Crystal, Theory, Remark, Thermochemical threshold energy at 0 K [eV]
neutral loss of CO on electron ionization of gaseous RuF2(CO) (products: RuF2⁺ + CO + 2 e⁻), PBE0-D3(BJ)//ωB97X-D3(BJ), not checked against measurements, 11.52
gas-phase dissociative electron attachment e⁻ + VO(OiPr)3 → V(OiPr)3 + O⁻, r2SCAN-D4//ωB97X-D3(BJ), not checked against measurements, 5.36